Simulation summary

According to MS2, AlNi₂O₄ (space group Fd3̄m) has a net magnetic moment of 0.43 μB per atom.
According to DFT-PBE, O₄VW (space group Cmmm) (uniaxial [010] strain of -1%) has a net magnetic moment of 0.35 μB per atom.
At the DFT-PBEsol level, Co₅FeMnPt (space group Pmmm) (remark: doubtful) shows a net magnetic moment of 1.54 μB per atom.
According to DFT (LDA), LaNdO₃ (space group P3m1) has a net magnetic moment of 0.60 μB per atom.
At the DFT-PBE level, Ba2FeNbO6 (space group P4/mmm) (spins alternating (110) planes) shows a net magnetic moment of 0.00 μB per atom.
At the DFT-PBE level, NiPd (space group R3̄m) shows a net magnetic moment of 0.52 μB per atom.
According to DFT (LDA), LiNbO₄V (space group P4₃22) (remark: not the ground state) has a net magnetic moment of 0.40 μB per atom.
At the DFT-PBEsol level, CrMnO₄ (space group Cmmm) shows a net magnetic moment of 0.15 μB per atom. Measurements on Mn0.5Cr0.5O2 (alloy, orthorhombically distorted rutile, CaCl2 type, Pnnm) find a saturation moment per atom of 0.107 μB.
According to optB88-vdW, Mn2Ni5 (space group Immm) has a net magnetic moment of 1.42 μB per atom.
At the DFT-r2SCAN level, an atomically thin sheet of GeRhSnTe₆V (+1.2% in-plane biaxial strain) shows a net magnetic moment of 0.20 μB per atom.
At the rSCAN level, cobalt (space group Fm3̄m) shows a net magnetic moment of 1.83 μB per atom. In the lab, it shows a saturation moment per atom of 1.7 μB (fcc, approximate value).
At the vdW-DF-cx level, Co₂NiPt (space group Pmmm) shows a net magnetic moment of 1.14 μB per atom.